First-principles data

At the r²SCAN level, Cs$_{2}$CaCd$_{2}$Se$_{4}$ (C2/m) (-3% biaxial strain parallel to (010), zero out-of-plane strain) shows a static dielectric constant of 9.5.